First-principles data

formula  symmetry  functional  result
Ruddlesden-Popper Ba2RuO4  -  HSE06 hybrid DFT  theoretical electronic band gap 0.0 eV
trigonal LaZrCu2Sb2  P-3m1  r2SCAN+SOC  formation enthalpy -0.7 eV atom⁻¹